Calculated properties

Y$_2$NS [R3m, no. 160] was studied in BEEF-vdW, where its atomic volume equals 18.1 A^3/atom.